formula	symmetry	functional	result
hexagonal Nb3CrSe6	No. 182	r²SCAN + spin-orbit coupling	μ_orb of Se (spins ∥ c) 0.001 Bohr magnetons; orbital magnetic moment of chromium with spins along [120] 0.019 Bohr magnetons; orbital magnetic moment of selenium with spins along [120] 0.003 Bohr magnetons
cubic FeK2IO6	No. 225	r²SCAN + spin-orbit coupling	μ_orb of Fe (spins ∥ c) 0.017 Bohr magnetons; orbital magnetic moment of iron with spins along the a axis 0.017 Bohr magnetons
monoclinic CrScKBr6	No. 15	r²SCAN + spin-orbit coupling	m_orb(Cr) for M ∥ [1 0 0.63] 0.003 Bohr magnetons
TiVIr2	Cmcm	r²SCAN + spin-orbit coupling	m_orb(V) for M ∥ [0 −0.97 1] 0.005 Bohr magnetons; m_orb(Ir) for M ∥ [0 −0.97 1] 0.006 Bohr magnetons
trigonal IrPtZnO6	No. 163	r²SCAN + spin-orbit coupling	orbital magnetic moment of iridium with spins along [120] 0.061 Bohr magnetons; orbital magnetic moment of oxygen with spins along [120] 0.017 Bohr magnetons; m_orb(Pt) for M ∥ [0.56 0 1] 0.007 Bohr magnetons; m_orb(Ir) for M ∥ [0.56 0 1] 0.027 Bohr magnetons; m_orb(O) for M ∥ [0.56 0 1] 0.015 Bohr magnetons
orthorhombic FeVB	No. 63	r²SCAN + spin-orbit coupling	μ_orb of Fe (spins ∥ c) 0.046 Bohr magnetons; orbital magnetic moment of iron with spins along the a axis 0.045 Bohr magnetons
monoclinic Fe2Y2B2C	No. 12	r²SCAN + spin-orbit coupling	orbital magnetic moment of iron with spins along the b axis 0.018 Bohr magnetons; m_orb(Fe) for M ∥ [1 0 0.43] 0.012 Bohr magnetons
D019 Co3Ti	-	r²SCAN + spin-orbit coupling	μ_orb of Ti (spins ∥ c) -0.016 Bohr magnetons; orbital magnetic moment of titanium with spins along the a axis -0.019 Bohr magnetons
orthorhombic AlFe5	No. 65	r²SCAN + spin-orbit coupling	μ_orb of Al (spins ∥ c) -0.002 Bohr magnetons; orbital magnetic moment of aluminum with spins along the b axis -0.002 Bohr magnetons
L12 Pt3Fe	No. 221	r²SCAN + spin-orbit coupling	μ_orb of Fe (spins ∥ c) 0.051 Bohr magnetons; μ_orb of Pt (spins ∥ c) 0.051 Bohr magnetons; orbital magnetic moment of iron with spins along the a axis 0.041 Bohr magnetons; orbital magnetic moment of platinum with spins along the a axis 0.022 Bohr magnetons
cubic FeMnTa2	No. 225	r²SCAN + spin-orbit coupling	μ_orb of Mn (spins ∥ c) -0.007 Bohr magnetons
rhombohedral AlFeMnMoV	No. 160	r²SCAN + spin-orbit coupling	orbital magnetic moment of manganese with spins along the a axis 0.020 Bohr magnetons; orbital magnetic moment of iron with spins along the a axis 0.055 Bohr magnetons
orthorhombic Pt3RhFe	No. 63	r²SCAN + spin-orbit coupling	orbital magnetic moment of iron with spins along the b axis 0.072 Bohr magnetons; orbital magnetic moment of rhodium with spins along the b axis 0.058 Bohr magnetons; orbital magnetic moment of iron with spins along the a axis 0.074 Bohr magnetons; orbital magnetic moment of rhodium with spins along the a axis 0.030 Bohr magnetons
orthorhombic NiCoTi2	No. 38	r²SCAN + spin-orbit coupling	orbital magnetic moment of cobalt with spins along the b axis 0.018 Bohr magnetons; μ_orb of Co (spins ∥ c) 0.025 Bohr magnetons
tetragonal Pd6MnSc	No. 123	r²SCAN + spin-orbit coupling	μ_orb of Mn (spins ∥ c) 0.012 Bohr magnetons; orbital magnetic moment of manganese with spins along the a axis 0.013 Bohr magnetons
tetragonal AuPt2V	No. 123	r²SCAN + spin-orbit coupling	m_orb(V) for M ∥ [0 1 −0.01] 0.055 Bohr magnetons